Simulation summary

When Al$_{4}$Li$_{5}$N$_{20}$P$_{4}$Si$_{2}$Y$_{5}$ in I$\bar{4}$ is calculated with PBEsol, at the ground state's structure, the estimated depth of Ce³⁺'s 5d level below the conduction band is 0.82 eV.